When the Ta2VFe (110) surface in #225 (4.3-Å-thick slab) is calculated with HISS, the calculated VBM–CBM gap is 0.00 eV.